Simulation summary

Task: estimate the DFT-PBEsol result for Cs2KCu44Ag6 (space group P-3m1).
Answer: density ρ 7.19 g/cm³, energy above the convex hull of competing phases 41 meV atom⁻¹ and DOS at E$_F$ 0.34 per eV per atom

Q: What does r2SCAN+rVV10 give for tetragonal Ba$_2$CuHfPO$_3$ (space group P4/nmm, #129)?
A: The density ρ is 7.31 g/cm³, the energy above the convex hull of competing phases is 121 meV atom⁻¹ and the atomization energy per atom is 5.96 eV/atom.

Task: estimate the DFT-r2SCAN result for NbBaF6 (space group R-3m).
Answer: density ρ 2.99 g/cm³, energy above the convex hull of competing phases 94 meV atom⁻¹ and atomization energy per atom 5.33 eV/atom

Q: What does DFT-r2SCAN give for trigonal Zn$_{16}$GaZr$_{18}$N$_{36}$ (space group P3m1, #156)?
A: The density ρ is 6.13 g/cm³, the energy above the convex hull of competing phases is 47 meV atom⁻¹, the atomization energy per atom is 5.35 eV/atom and the DOS at E$_F$ is 0.14 per eV per atom.

Task: estimate the DFT-r2SCAN result for black dioptase (CuSiO3) (space group R-3).
Answer: density ρ 2.98 g/cm³, energy above the convex hull of competing phases 50 meV atom⁻¹ and atomization energy per atom 5.49 eV/atom

In the lab, Pd7Se4 (P21212) shows a density of 9.39 g/cm³ (annealed at 405 C).
Q: What does DFT-r2SCAN give for cubic Pd$_7$Se$_4$ (space group P$\bar{4}$3m, #215)?
A: The density ρ is 8.53 g/cm³, the energy above the convex hull of competing phases is 187 meV atom⁻¹, the atomization energy per atom is 3.64 eV/atom and the DOS at E$_F$ is 1.05 per eV per atom.

Q: What does r2SCAN+rVV10 give for monoclinic IrSiS (space group P2$_1$/c, #14)?
A: The density ρ is 8.83 g/cm³, the energy above the convex hull of competing phases is -35 meV atom⁻¹ and the atomization energy per atom is 5.89 eV/atom.

Task: estimate the DFT-r2SCAN result for triclinic Gd$_{16}$VSi$_7$O$_{40}$ (space group P1, #1).
Answer: density ρ 6.76 g/cm³, energy above the convex hull of competing phases 9 meV atom⁻¹ and atomization energy per atom 6.90 eV/atom

Task: estimate the DFT-r2SCAN result for rhombohedral SrFe$_7$Sc$_{15}$InS$_{32}$ (space group R3m, #160).
Answer: density ρ 3.20 g/cm³, energy above the convex hull of competing phases 48 meV atom⁻¹ and atomization energy per atom 5.11 eV/atom

Q: What does DFT-r2SCAN give for trigonal Ca$_3$Zr$_4$O$_4$ (space group P$\bar{3}$m1, #164)?
A: The density ρ is 5.14 g/cm³, the energy above the convex hull of competing phases is 70 meV atom⁻¹, the atomization energy per atom is 5.91 eV/atom and the DOS at E$_F$ is 0.33 per eV per atom.

Q: What does r2SCAN+rVV10 give for orthorhombic MoInB (space group Cmcm, #63)?
A: The density ρ is 8.29 g/cm³, the energy above the convex hull of competing phases is 186 meV atom⁻¹, the atomization energy per atom is 5.16 eV/atom and the DOS at E$_F$ is 0.45 per eV per atom.

Task: estimate the DFT-r2SCAN result for tetragonal Y$_2$Zn$_6$Th$_2$O$_6$S$_7$ (space group P$\bar{4}$m2, #115).
Answer: density ρ 5.33 g/cm³, energy above the convex hull of competing phases 42 meV atom⁻¹ and atomization energy per atom 5.21 eV/atom